DFT results

Calculations on the point defect N_{O} in tetragonal La3SnO2 [#139] (sublattice concentration 1/10) with MACE-MPA-0 (machine-learned potential) yield a ΔE_sub of 2.96 eV.
Calculations on the point defect Rh_{Mg} (site 1 of 2) in trigonal magnesium orthosilicate (Mg2SiO4) [#164] (sublattice concentration 1/12) with SCAN+rVV10 yield a ΔE_sub of 6.51 eV.
With PET-MAD-S 1.6 (machine-learned potential), we obtain for the point defect Sb_{S} in 3R β-CuCNS (sublattice concentration 1/8) a ΔE_sub of 1.66 eV.
With PET-OMat-S (machine-learned potential), we obtain for the point defect Mg_{Zn} in tetragonal RhPt3Zn4 [#123] (sublattice concentration 1/16) a ΔE_sub of -0.52 eV.
With MACE-MPA-0 (machine-learned potential), we obtain for the point defect Pt_{Al} in MoSi2-type Au2Al (sublattice concentration 1/9) a ΔE_sub of 0.82 eV.
With r2SCAN+SOC, we obtain for the point defect Ga_{Au} in tetragonal Au2In3Sb [#115] (sublattice concentration 1/8) (remark: doubtful: it includes the strain energy of another functional's geometry) a ΔE_sub of 0.94 eV.
Calculations on the point defect Al_{Ga} (next to 3 As and 1 P) in orthorhombic Ga7P4As3 [#44] (sublattice concentration 1/14) with DFT-PBEsol yield a ΔE_sub of -0.24 eV.
Calculations on N substituting for Se in 2H-TaSe2 [P63/mmc] (1 in 16) with r2SCAN+rVV10 (remark: doubtful: it includes the strain energy of another functional's geometry) yield a ΔE_sub of 0.66 eV.
With DFT-PBEsol, we obtain for the point defect Hf_{Ti} (site 2 of 2) in D024 TiPt3 (sublattice concentration 1/8) a ΔE_sub of -0.74 eV.
Calculations on the point defect Sn_{Bi} in tetragonal Ni5GaBi [#123] (sublattice concentration 1/4) with r2SCAN+SOC (remark: doubtful: it includes the strain energy of another functional's geometry) yield a ΔE_sub of -0.73 eV.
With DFT-HSE06, we obtain for the point defect S_{N} in trigonal Mn6CN2 [#162] (sublattice concentration 1/6) (remark: doubtful: it includes the strain energy of another functional's geometry) a ΔE_sub of 0.27 eV.
With DFT (LDA), we obtain for the point defect Hf_{Sr} in tetragonal SrRuRhP2 [#119] (sublattice concentration 1/5) (remark: doubtful: it includes the strain energy of another functional's geometry) a ΔE_sub of 1.78 eV.